| Formula | Symmetry | Case | Theory | Remark | Result |
|---|---|---|---|---|---|
| WMoSe$_2$Te$_2$ | P3m1 | neutral missing tellurium atom (site 3 of 4), 36-atom supercell | DFT (PBEsol) | - | calculated gap between the highest occupied and lowest unoccupied levels 0.092 eV |
| Ga$_5$AlAs$_6$ | R3 | neutral missing arsenic atom (site 4 of 4), 24-atom supercell | PBE+D3(BJ) | - | calculated gap between the highest occupied and lowest unoccupied levels 0.000 eV |
| In$_3$GaO$_6$ | R3 | phosphorus replacing oxygen (site 1 of 2), 8.33% P doping | DFT (PBE) | - | calculated gap between the highest occupied and lowest unoccupied levels 0.000 eV |
| Hf2TiS6 | C2/m | neutral S vacancy (next to 1 Hf and 2 Ti), 27-atom cell | hybrid DFT (HSE06) | - | calculated gap between the highest occupied and lowest unoccupied levels 0.152 eV; net μ$_{spin}$ per cell 2 μ_B; maximum local spin moment 0.698 μ_B |
| Al$_2$NP | P3m1 | neutral nitrogen-on-phosphorus antisite defect, 72-atom supercell | DFT (r2SCAN) | - | calculated gap between the highest occupied and lowest unoccupied levels 0.000 eV |
| Y2ScInN4 | I-4m2 | Si substituting for N (next to 1 In, 2 Sc and 3 Y), 1 in 16 | DFT (r2SCAN) | doubtful: the moment doesn't fit the electron count, so bands are partly filled on this k-mesh | calculated gap between the highest occupied and lowest unoccupied levels 0.000 eV |
| GaAlSb$_2$ | R3m | - | DFT (PBEsol) | - | calculated gap between the highest occupied and lowest unoccupied levels 0.127 eV |
| tetragonal ZnF$_2$ | - | neutral fluorine self-interstitial, 24-atom supercell | HSE06@PBE | - | calculated gap between the highest occupied and lowest unoccupied levels 3.197 eV; net μ$_{spin}$ per cell 1 μ_B; maximum local spin moment 0.361 μ_B |
| Sb$_4$SeTe$_5$ | P$\bar{1}$ | neutral missing tellurium atom (site 3 of 3), 30-atom supercell | PBE+D3 | - | calculated gap between the highest occupied and lowest unoccupied levels 0.000 eV |
| In$_2$Ga$_2$P$_3$Sb | Cmm2 | neutral gallium-on-antimony antisite defect, 32-atom supercell | DFT (PBE) | - | calculated gap between the highest occupied and lowest unoccupied levels 0.000 eV |
| MoAsI | P6$_3$mc | neutral iodine-on-molybdenum antisite defect, 24-atom supercell | DFT (LDA) | - | calculated gap between the highest occupied and lowest unoccupied levels 0.000 eV |
| Sn$_2$STe | R$\bar{3}$m | selenium replacing sulfur, site fraction 1/7 | hybrid DFT (HSE06) | - | calculated gap between the highest occupied and lowest unoccupied levels 0.000 eV |
| WMoS$_2$Te$_2$ | P3m1 | - | DFT (LDA) | - | calculated gap between the highest occupied and lowest unoccupied levels 0.154 eV |
| Sb$_4$Se$_3$Te$_3$ | P$\bar{1}$ | iodine replacing tellurium (3-fold site), site fraction 1/9 | DFT (PBEsol) | - | calculated gap between the highest occupied and lowest unoccupied levels 0.000 eV |
| BaSn$_2$ | P$\bar{3}$m1 | cesium replacing barium, 25% Cs doping | WC | - | calculated gap between the highest occupied and lowest unoccupied levels 0.000 eV |
| Sc5AlN6 | C2/m | Hf substituting for Sc (site 1 of 3), 1 in 15 | PW91 | - | calculated gap between the highest occupied and lowest unoccupied levels 0.000 eV |